At the PBEsol level, F6 Ni1 Pb2 (space group P-3m1, #164) shows a formation energy of -2.1 eV/atom. At the rev-vdW-DF2 level, Hf1 Se4 Sn1 (space group P-3m1, #164) shows a lowest optical phonon at the zone centre (negative if imaginary) of 23.26 cm⁻¹. According to PBEsol, Ga1 Hg2 Rb1 Te4 (space group I222, #23) has a transverse speed of sound in a polycrystal of 1.143 km/s and an elastic Debye temperature of 115.5 K. According to r2SCAN, Ga1 N4 Sn8 (space group I4/m, #87) has a density of 6.712 g/cm³, a mean distance to the nearest neighbour of 2.242 Å, a lattice constant a of 12.51 Å, a lattice constant c of 3.403 Å and a mean distance from the Sn site to its 3 nearest neighbours of 2.538 Å. At the LAK level, NaLiWO4 (space group I-4) shows a mean electron effective mass of 0.80 m_e. According to PET-OMat-S (machine-learned potential), Co1 Pd1 Rh6 (space group P4/mmm, #123) has a shear modulus (Hill average) of 111.3 GPa, a Young's modulus (Hill average) of 284.7 GPa, a highest zone-centre vibration of the computed cell of 223.0 cm⁻¹, a Poisson's ratio (Hill average) of 0.279, a longitudinal speed of sound in a polycrystal of 5.563 km/s and a transverse speed of sound in a polycrystal of 3.083 km/s. According to PBEsol, Rb2I3BrF2 (space group Amm2) (Amm2 order with 0% unlike pairs) (remark: doubtful) has a hole mass (harmonic mean over directions) of 0.956 m_e. According to BEEF-vdW, LN-type zinc tin trioxide (+1.5% biaxial strain in (11-20), no Poisson relaxation) has a mean electron effective mass of 0.16 m_e. At the HSE06 level, Y2MnS4 (space group Cmc21) (spins ferromagnetic) shows a net magnetic moment of 0.7 μB/atom. At the r2SCAN+D3(BJ) level, Hf1 Ta2 Te6 (space group C2/m, #12) (at a pressure of 3 GPa) shows a density of states within about 0.2 eV of the Fermi level of 0.503 states/eV per atom. According to PET-OMat-S (machine-learned potential), Br1 Fe2 I5 (space group Cm, #8) (remark: doubtful: it includes the strain energy of another functional's geometry) has a formation energy of -0.3 eV/atom. According to SevenNet-0 (machine-learned potential), Ir8 Mo1 (space group I4/mmm, #139) has a lowest optical phonon at the zone centre (negative if imaginary) of 55.02 cm⁻¹.